Crystal	Symmetry	Case	Theory	Remark	Result
(0001) surface of β-Si3N4 with 6.0 OH and 6.0 NH groups per square nanometre	-	reaction AcOH → OAc* + H* (by O-H scission, opening one of the surface's Si-N bonds; AcOH = acetic acid), at a gas pressure of 10 Pa, in a 1.50 nm² simulation cell	transition-state theory on HSE06-D3(BJ)//r²SCAN+rVV10	r2SCAN+rVV10 missed its lab check on sticking probabilities; a higher saddle may lie on the way; a lower path may exist; the slab has a lower form; with estimated vibrations	log10 of the rate constant from the adsorbed state in s⁻¹ at 250 °C -6.5
Al3Ti	I4/mmm, #139	hafnium diffusion by exchange with a vacancy, occupying the Al lattice site, associated with a missing Al atom	PBEsol on r²SCAN geometries	not checked against measurements; the host rearranges differently round the pair and the lone vacancy	vacancy–solute binding energy, positive for attraction 0.66 eV
amorphous InGaZnO_x (In/Ga/Zn molar ratio 10/1/1)	-	O atom (neighbours Zn at 1.97 Å (which has 4 O), In at 2.09 Å (5 O), In at 2.20 Å (6 O), In at 2.20 Å (6 O)), defect-free, melt-quenched sample 2	r²SCAN ΔSCF	not checked against measurements; a learned potential made the glass	O 1s core-level shift (CLS) from the mean O binding energy in the pristine film 0.63 eV
antipolar orthorhombic ZrO2 (Pbca) with 3.12% of the cations replaced by Ga and 1.56% of the anions by F	-	unstressed, disorder represented by a single Zr31GaO63F quasirandom cell	DFT-LDA	not checked against measurements	shortest edge length of the pseudo-cubic unit cell 4.981 Å; second-longest pseudocubic lattice parameter 5.026 Å; maximum pseudocubic lattice parameter 5.206 Å
*C2H5 → *C2H4 + *H over Rh(211)	-	-	harmonic transition-state theory on r²SCAN+rVV10//rev-vdW-DF2	the same calculation in rev-vdW-DF2 missed its lab check on barriers; the slab's lower magnetic state isn't used	log10(k_1/s⁻¹), forward step, T = 200 °C 12.3; log10(k_1/s⁻¹), forward step, T = 300 °C 12.4; log10(k_1/s⁻¹), forward step, T = 400 °C 12.5; log10 of the reverse rate constant in s⁻¹ at 300 °C, per site at unit coverages 7.5
electron-induced loss of a singly charged chlorine cation from gas-phase Si3Cl8 leaving neutral SiCl3SiCl2SiCl2 and 2 free electrons	-	parent molecule: octachlorotrisilane	r²SCAN-D4//ωB97X-D3(BJ)	not checked against measurements	thermodynamic energy threshold E_thr at 0 K 17.47 eV
wurtzite-type AlN with indium substituted on 16.7% of the cation sites	-	(0001) growth plane, +2% biaxial strain, disorder represented by a single quasi-random Al40In8N48 supercell	r²SCAN+rVV10	not checked against measurements	ε_⊥(0) relative to c at fixed strain 8.82; clamped static relative permittivity along the c axis 10.21
amorphous InGaZnO_x (In/Ga/Zn molar ratio 4/2/3)	-	O atom (neighbours Zn at 2.06 Å (which has 4 O), In at 2.14 Å (6 O), In at 2.15 Å (6 O), In at 2.20 Å (5 O)), sample 1, generated by quenching, no defect introduced, smeared by 1 eV, energy axis anchored to the peak position measured for ZnO	r²SCAN with half a core hole	such values missed their lab check; a learned potential made the glass	oxygen K-edge absorption peak energy (5th of 5 peaks) 544.2 eV